Ba1 Ce1 Mn2 O6 (space group P4/mmm) by MACE-MPA-0 (machine-learned potential) -> bulk modulus 152 GPa
Cu3 Mo3 Ru2 (space group R32) by HISS -> bulk modulus 229 GPa
Bi2 Cu2 In1 (space group P2₁/m) by PET-OMat-S (machine-learned potential) -> bulk modulus 54 GPa
Fe1 Ni3 Pt1 (space group Cmcm) by EAM (force field) -> bulk modulus 179 GPa